* Ba3GaTiN4 (space group P1): DFT-r2SCAN crystal density 5.57 g/cm³, formation energy with respect to competing phases 11 meV atom⁻¹, cohesive energy per atom 4.71 eV atom⁻¹